[r2SCAN meta-GGA] orthorhombic VMnP2 (Pmc21, no. 26): density = 5.16 g/cm³, cohesive energy = 4.38 eV/atom, states at Fermi level = 0.322 per eV per atom
[GGA-PBE] Fe2CoB (I-4): density = 7.87 g/cm³, energy above competing phases = 30 meV/atom, cohesive energy = 5.49 eV/atom, states at Fermi level = 0.77 per eV per atom
[r2SCAN meta-GGA] hexagonal CaYAu2Si2 (P-6m2, no. 187): density = 7.61 g/cm³, energy above competing phases = 15 meV/atom, cohesive energy = 4.54 eV/atom, states at Fermi level = 0.55 per eV per atom
[r²SCAN+D4] Ge2O3Cl2 (R-3): density = 3.19 g/cm³, energy above competing phases = 94 meV/atom